Simulation summary

Mg4Na3RbF12 in Im-3m, no. 229 / PBE (remark: doubtful: the cell and its end members may not have kept one structure) / ΔE_mix vs. Pm-3m RbMgF3 and Pm-3m NaMgF3 4.816 meV/atom